Simulation summary

the reaction Al(N(CH3)2)(Cp)* → Al(Cp)* + N(CH3)2* on Al-terminated θ-CuAl2(001) was studied in rev-vdW-DF2 (remark: this method puts whole depositions too far uphill), where its ΔE_rxn (species adsorbed separately) equals 0.51 eV.
the reaction SiCl* → Cl* + Si* on Co/Si-terminated CoSi(100) was studied in optB88-vdW//rev-vdW-DF2 (remark: not checked against measurements), where its ΔE_rxn (species adsorbed separately) equals 0.04 eV.
the reaction TiF4* + Al* → TiF3* + AlF* on Al-terminated γ-TiAl(110) was studied in rev-vdW-DF2 (remark: this method puts whole depositions too far uphill), where its ΔE_rxn (species adsorbed separately) equals 0.04 eV.
the reaction Rh(cod)(Cp)* + H* → Rh(cod)* + CpH* on Rh(211) (cod: 1,5-cyclooctadiene) was studied in rev-vdW-DF2 (remark: this method puts whole depositions too far uphill), where its ΔE_rxn (species adsorbed separately) equals -1.32 eV.
The reaction SiH2(NEt2)2 → C8H21N2Si* + H* (by C-H scission; SiH2(NEt2)2 = bis(diethylamino)silane) on Cu (111), bare (1.48 nm² cell) was studied in r2SCAN+rVV10 (remark: not checked against measurements), where its final-state energy with products adsorbed, relative to reactants at infinite separation equals -0.99 eV.
Within RPBE//rev-vdW-DF2, the elementary step Al(CH₃)₃F* + * → Al(CH₃)₂F* + CH₃* on Mo(111) (remark: this method puts whole depositions too far uphill) is found to have a ΔE_rxn (species adsorbed separately) of -1.36 eV.
The reaction Si-O + H2 → Si-H + H-O of one molecule with one Si-O bond in Si₂₇C₁₈O₄₅H₅₄ supercell representing low-k OSG (SiCOH) with 2 terminal methyls per 3 Si (mean over 3 typical bonds) was studied in r2SCAN+rVV10 (remark: this method missed its lab check on reaction energies; the glass is a bond-switching model), where its reaction energy ΔE referenced to the isolated molecule and the bare glass, negative if favorable equals 1.21 eV.
Within rev-vdW-DF2, the surface step CH₃NC(CH₂)NCH₃* + O* → CH₃NC(CH₂)NCH₂* + OH* on the (101̄1) face of ruthenium (remark: not checked against measurements) is found to have a ΔE_rxn (species adsorbed separately) of 0.38 eV.
the reaction Mo((CH3)3CN)2(N(CH3)2)(NH2)* + H* → Mo((CH3)3CN)2(NH2)* + HN(CH3)2* on Mo/N-terminated β-Mo2N(001) was studied in r2SCAN+rVV10//rev-vdW-DF2 (remark: this method puts whole depositions too far uphill; the program warned about an electronic state), where its ΔE_rxn (species adsorbed separately) equals 0.79 eV.
The reaction SiCl2(g) → SiCl2* (addition to dangling bonds; the Si atom bridges the two sites) at the two atoms of the upper terrace's last dimer (bare Si and bare Si) on clean Si(001)-2×1 with rebonded SB steps (4.73 nm² cell) was studied in r2SCAN+rVV10 (remark: not checked against measurements; the steps were kept buckled, though a level form with spins is lower in some methods), where its energy of reaction, from isolated reactants to product equals -2.68 eV.
Within HSE06-D3(BJ)//r2SCAN+rVV10, the reaction O-H* + Ru(EtCp)(NC4H4) → O-Ru(NC4H4)* + EtCpH (Ru(EtCp)(NC4H4) = (ethylcyclopentadienyl)(pyrrolyl)ruthenium) on amorphous MoO3 with 4.1 OH per nm² (a model of molybdenum's native oxide) (1.46 nm² cell) (remark: not checked against measurements; one patch of a glass that a learned potential made) is found to have a final-state energy with products adsorbed, relative to reactants at infinite separation of -0.10 eV, a reaction energy from the separated reactants to the separated products of 1.02 eV and a byproduct desorption energy, E_des of 1.12 eV.
SiF₂* → SiF* + F* on the Ni/Si-terminated NiSi(010) surface (lattice parameters b < a < c) was studied in r2SCAN+rVV10//rev-vdW-DF2 (remark: not checked against measurements), where its ΔE_rxn (species adsorbed separately) equals -0.42 eV.
the reaction CH₃NH₂(a) → CH₂NH₂(a) + H(a) on δ-Ni₂Si(100), Ni termination, b < a < c axis convention was studied in optB88-vdW//rev-vdW-DF2 (remark: not checked against measurements), where its ΔE_rxn (species adsorbed separately) equals 0.64 eV.
the reaction CH3NC(CH3)(O)NCH3* → Me-amd* + O* on Ni(111) (Me-amd: N,N'-dimethylacetamidinate) was studied in optB88-vdW//rev-vdW-DF2 (remark: not checked against measurements), where its ΔE_rxn (species adsorbed separately) equals -1.31 eV.
Within RPBE//rev-vdW-DF2, the reaction Ir(hfac)* + O* → Ir(CF3C(O)CC(CF3)O)* + OH* on Ir(211) (hfac: hexafluoroacetylacetonate) (remark: this method puts whole depositions too far uphill) is found to have a ΔE_rxn (species adsorbed separately) of -0.01 eV.
Within r2SCAN+rVV10, the reaction P-O + NH3 → P-NH2 + H-O of one molecule with one P-O bond in P-doped amorphous SiO2 (PSG) with eight Si atoms for every P atom (simulation cell Si₃₂P₄O₇₄) (at one 1.55 Å bond picked as typical, with the attacked P bonded to 4 O, and the leaving O to 1 P and 1 Si at an angle of 147° to the bond) (remark: this method missed its lab check on reaction energies; the glass is a bond-switching model) is found to have a reaction energy ΔE referenced to the isolated molecule and the bare glass, negative if favorable of 0.53 eV.